Calculated properties

Formula; Case; Theory; Remark; Result
H-Ge(110) surface with each top Ge atom singly terminated; etch step (*Ge)(*GeH)2Ge(OCH3) + H2O(g) → (*Ge)(*GeH)Ge(OCH3)(OH) + *GeH2 (H2O breaking the Ge-Ge chain bond), 1.36 nm² slab model; rev-vdW-DF2//r²SCAN+rVV10; not checked against measurements; "adsorption energy E_ads before reaction (negative = exothermic) -0.25 eV; ΔE_rxn from isolated reactants to product 0.98 eV"
hydroxylated (101) surface of α-cristobalite SiO2, 4.9 OH nm⁻², all single silanols; "reaction O-SbCl2* + Se(SiMe3)2 → O-SbCl(Se(SiMe3))* + SiMe3Cl (ligand swap with a co-reactant; following O-H* + SbCl3 → O-SbCl2* + HCl; the grafted Sb is bonded to one O of the surface), lateral cell area of 1.63 nm²"; r²SCAN+rVV10; not checked against measurements; "E_ads before reaction (negative = bound) -1.03 eV; reaction energy ΔE, separated reactants → separated products -0.68 eV; E_rxn with the gaseous product still adsorbed, relative to the separated reactants -0.84 eV; energy cost of desorbing the gaseous product from the surface 0.17 eV"